compound; space group; case; functional; remark; result
beta-moly disilicide; P6_222; interstitial Al; DD-RSH-CAM; the guest may have taken a host atom's site; "nearest-neighbour distance dNN of Al (neighbour: Si), charge +3 2.44 Å; nearest-neighbour distance dNN of Al (neighbour: Si), charge +2 2.44 Å; nearest-neighbour distance dNN of Al (neighbour: Si), charge +1 2.43 Å"
4H-carborundum; -; Al incorporated on the C sublattice, site 2b, first coordination shell 4 × Si, average site–Si distance 1.88 Å; r²SCAN; this charge state isn't settled; "nearest-neighbour distance dNN of Al (neighbour: Si), charge +2 2.25 Å; Al displacement from the ideal lattice site, charge state +2 0.01 Å; nearest-neighbour distance dNN of Al (neighbour: Si), charge +1 2.17 Å; Al displacement from the ideal lattice site, charge state +1 0.06 Å; nearest-neighbour distance dNN of Al (neighbour: Si), charge -1 2.16 Å; Al displacement from the ideal lattice site, charge state -1 0.01 Å"